First-principles data

bare cubic TaN(100), distorted, surface Ta atom (bonded to 5 N, and to S of the adsorbate; 0.7 Å below the adsorbate-free surface's top heavy atom) beside intact adsorbed H2S, coverage 0.65 per nm² / PBEsol ΔSCF on r²SCAN+rVV10 geometries (remark: its lab check passed, but had no case like this; the thin slab distorts; the surface is metastable, as it has a lower form; the slab is probably too thin, so it may be 0.4 eV off; its calibration, in a metal, may not carry over; at best metastable, as a reacted form is lower) / binding energy of the Ta 4f7/2 photoemission line (zero at the Fermi level, calibrated using one measured line) 23.73 eV
hydroxylated hexagonal La2O3(0001) surface at a coverage of 10.0 OH nm⁻², Ta atom (in Cl4Ta; bonded to 4 Cl, and to O of the surface) of the adsorbed product of the step O-H* + TaCl5 → O-TaCl4* + HCl, surface concentration Γ = 0.83 nm⁻² / r²SCAN ΔSCF on r²SCAN+rVV10 geometries (remark: its lab check passed, but had no case like this; one of several forms of this termination; the surface is metastable, as it has a lower form; its calibration, in a metal, may not carry over; the product may have lower forms; a little less sure, as it converged slowly; less sure for a transition metal in a compound) / Ta 4f7/2 core-level binding energy (CLBE, from the surface's pre-adsorption vacuum level, aligned to one measured peak) 31.07 eV
bare Ta(110), surface Ta atom (bonded to 10 Ta, and to Si of the adsorbate; 0.1 Å above the adsorbate-free surface's top heavy atom) beside the adsorbed product of the step SiH3* → SiH2* + H* (earlier: SiH4 dissociates at its bond to H), coverage 0.81 per nm² / RPBE ΔSCF on r²SCAN+rVV10 geometries (remark: its lab check passed, but had no case like this; the product may have lower forms) / binding energy of the Ta 4f7/2 photoemission line (zero at the Fermi level, calibrated using one measured line) 22.01 eV / Ta 4f7/2 binding energy shift relative to the substrate peak 0.44 eV